Relaxed structures from a DFT study of C on Si's site next to Hf on Si's site in Si3N4 (P63/m)

They can include metastable forms, forms that only their symmetry keeps from distorting, and reference structures, such as a clean host or a free molecule. Many lattices were held, and may come from another functional. Learned potentials proposed many of the starting structures, and made any amorphous part.

A supercell with the defect (1 C, 1 Hf, 96 N and 70 Si atoms, charge -2), relaxed in r2SCAN:
168
Lattice="0 -13.173 0 11.4082 -6.5865 0 -3.8027 6.5865 11.6245" pbc="T T T"
N 5.853 -12.78 0.607
N 8.642 -15.376 0.72
Si 5.739 -14.457 0.721
Si 10.025 -14.334 0.721
N 1.389 -11.178 0.733
N 8.918 -11.216 0.729
Si -0.193 -10.501 0.718
Si 7.341 -10.47 0.743
N 0.003 -8.777 0.724
N 4.821 -8.701 0.733
N 7.617 -8.746 0.736
Si 1.597 -8.096 0.726
Si 9.217 -8.103 0.721
Si 6.236 -7.702 0.731
N 1.381 -6.374 0.726
N 9.024 -6.375 0.718
N 5.145 -4.49 0.73
Hf 3.174 -3.333 0.738
N 1.146 -2.473 0.742
N 4.032 -14.6 1.028
C 3.676 -13.48 1.61
Si 5.086 -12.096 2.07
Si 5.967 -5.016 2.138
N 10.383 -17.581 2.166
Si 7.87 -15.878 2.196
N 6.34 -15.101 2.207
N 9.961 -13.398 2.178
Si 9.749 -11.672 2.184
Si 2.212 -11.577 2.195
N 3.796 -10.914 2.186
N 6.5 -10.903 2.201
Si 4.032 -9.224 2.183
N 10.067 -8.553 2.166
N 2.431 -8.531 2.187
N 6.189 -6.753 2.181
Si 1.309 -5.467 2.22
Si 8.98 -5.435 2.17
N -0.076 -4.444 2.233
N 7.603 -4.399 2.191
Si 0.234 -2.734 2.152
N 2.503 -13.312 2.311
N 2.651 -4.424 2.355
Si 5.417 -14.69 3.628
Si 10.033 -14.335 3.635
N 5.277 -12.969 3.638
N 1.353 -11.198 3.645
N 8.928 -11.214 3.641
Si -0.227 -10.501 3.621
Si 7.347 -10.471 3.619
N -0.001 -8.793 3.629
N 7.612 -8.754 3.637
N 4.818 -8.717 3.647
Si 1.589 -8.124 3.644
Si 9.214 -8.11 3.617
Si 6.231 -7.71 3.627
N 9.03 -6.384 3.622
N 5.17 -4.615 3.644
N 0.993 -2.192 3.644
N 3.8 -2.227 3.614
N 8.666 -15.389 3.654
N 1.36 -6.418 3.672
Si 3.573 -3.951 3.69
Si 2.389 -1.199 3.668
Si 5.202 -12.017 5.066
Si 2.216 -11.667 5.079
N 3.806 -10.986 5.072
N 6.572 -10.96 5.098
Si 4.017 -9.265 5.082
N 2.425 -8.572 5.097
N -1.418 -6.797 5.079
N 6.201 -6.783 5.095
Si 1.367 -5.443 5.104
Si 8.985 -5.44 5.074
Si -1.614 -5.072 5.082
Si 6.014 -5.063 5.085
N -0.013 -4.401 5.102
N 2.778 -4.432 5.141
N 7.607 -4.4 5.082
Si 0.199 -2.687 5.096
Si 7.824 -2.687 5.091
N -1.379 -1.976 5.084
N 6.236 -1.985 5.088
N 2.379 -0.223 5.105
N -1.022 2.165 5.069
N 8.628 -15.363 6.535
N 5.226 -12.961 6.533
N 1.383 -11.203 6.527
N 8.98 -11.206 6.542
Si -0.204 -10.506 6.508
Si 7.401 -10.494 6.541
N -0.001 -8.788 6.543
N 4.812 -8.754 6.54
N 7.603 -8.776 6.547
Si 1.59 -8.113 6.55
Si 9.196 -8.109 6.536
Si -1.389 -7.744 6.539
Si 6.22 -7.738 6.54
N 9.013 -6.388 6.523
N 5.183 -4.608 6.542
N 1.017 -2.18 6.545
N 3.81 -2.188 6.53
Si 5.405 -1.513 6.538
N 1.418 -6.388 6.555
Si 3.599 -3.905 6.555
Si 2.418 -1.159 6.556
N -1.014 2.161 7.934
Si 5.194 -12.008 7.985
N 3.804 -10.976 7.982
N 6.59 -10.988 7.99
Si 4.006 -9.261 7.99
N 2.413 -8.57 8.005
N -1.412 -6.806 7.967
N 6.18 -6.786 7.991
Si 1.399 -5.422 7.995
Si -1.589 -5.081 8.009
Si 6.016 -5.059 7.995
N 0.01 -4.394 8.002
N 2.782 -4.367 7.994
N 7.609 -4.396 7.977
Si 0.215 -2.676 8.004
Si 7.832 -2.677 8.001
N -1.369 -1.97 7.983
N 6.247 -1.963 7.986
N 2.392 -0.193 7.991
Si -2.422 1.147 7.978
Si 2.209 1.528 7.993
Si 7.409 -10.49 9.441
N 4.833 -8.773 9.43
N 7.593 -8.774 9.448
Si 6.22 -7.736 9.442
N 1.489 -6.365 9.435
N 5.157 -4.603 9.431
N -2.401 -4.52 9.428
Si 3.61 -3.825 9.42
N 1.022 -2.139 9.444
N 3.838 -2.121 9.415
Si -2.214 -1.542 9.438
Si 5.443 -1.491 9.45
N -2.435 0.17 9.409
N 5.245 0.227 9.439
N 1.365 1.978 9.432
Si -0.231 2.662 9.396
N -2.778 4.389 9.439
Si 1.589 -8.096 9.469
Si -1.407 -7.691 9.506
Si 2.426 -1.115 9.459
N -0.003 -8.791 9.561
N -1.144 2.169 10.722
N -1.403 -6.706 10.786
N 2.771 -4.203 10.836
Si 5.189 -12.011 10.894
N 3.801 -10.986 10.883
N 6.591 -10.988 10.893
Si 4.046 -9.292 10.884
N 2.475 -8.57 10.882
N 6.156 -6.797 10.897
Si 1.489 -5.354 10.853
Si -1.558 -5.099 10.883
Si 5.962 -5.067 10.9
N 0.051 -4.375 10.929
N 7.543 -4.429 10.859
Si 0.232 -2.661 10.91
N -1.365 -1.958 10.897
N 6.275 -1.955 10.907
N 2.385 -0.164 10.906
Si -2.484 1.13 10.857
Si 2.159 1.575 10.939
Si -3.543 3.876 10.921
